First-principles data

We ran RPBE//rev-vdW-DF2 on the reaction cyclo[CH(SiCl3)CHCHCHCH]* → (Cp)* + SiCl3* on Si-terminated TiSi(210) (axes b < c < a) and found that its apparent activation barrier, referenced to the gas-phase reactant is 1.48 eV.
We ran PBE0-D3(BJ) on gaseous TaEt3 (remark: a ground state's spin is unsure) and found that its triplet energy relative to the singlet state is -3.7 kJ/mol.